Simulation summary

Ta7BaO9 in P4/mmm was studied in hybrid DFT (HSE06), where its atomic volume equals 13 Å^3/atom.
AgNaZnSiTe4 in I-4 was studied in vdW-DF3-opt1, where its calculated bandgap energy equals 0.3 eV.
Within DFT (PBEsol), Hf7Si in I4/mmm is found to have an atomic volume of 20 Å^3/atom.
Pb2SeBr2 in R-3m (-3.6% uniaxial strain along [1-100]) was studied in r2SCAN+rVV10, where its atomic volume equals 32 Å^3/atom.
Within BLYP, CuCoBa2N2 in Pmmm is found to have a total magnetic moment per atom of 0.0 μB/atom.
Within hybrid DFT (HSE06), VMg2O3 in Immm (uniaxial [010] strain of +2%, laterally clamped) is found to have a largest atomic spin magnetic moment of 2.590 Bohr magnetons, an elastic strain energy of 3.669 meV atom⁻¹ and a uniaxial stress (+ tensile, − compressive) of 6.253 GPa.
Within DFT (PBEsol), Ga3Hf5 in P4/mmm is found to have a density of states within about 0.2 eV of the Fermi energy of 0.601 states/eV per atom.
AuIn2SnBi in P3m1 was studied in SCAN+rVV10 (remark: doubtful: it includes the strain energy of another functional's geometry), where its formation energy from the elements equals -0.1 eV/atom.
Within MS2, rhombohedral BiAlO3 in R3c (-1.2% uniaxial strain along [11-20]) is found to have a calculated direct gap E_g,dir of 3.060 eV.
Within MACE-MPA-0 (machine-learned potential), Ca2AgAuAs2 in P-6m2 is found to have a c44 of 24.18 GPa, a Voigt-Reuss-Hill Poisson ratio ν_VRH of 0.292, a longitudinal sound speed in the polycrystalline material of 3.742 km s⁻¹, a transverse elastic wave velocity in the polycrystal of 2.029 km s⁻¹ and an elastic-constant Debye temperature T_D of 238.0 K.
Within RPA@r2SCAN, BiCuSr in P-6m2 is found to have a formation energy from the elements of -0.6 eV/atom.
Within PET-OMat-S (machine-learned potential), Cu3Co4 in I4/mmm (remark: without LO-TO splitting) is found to have a maximum zone-center phonon frequency (no LO-TO splitting) of 276 cm-1.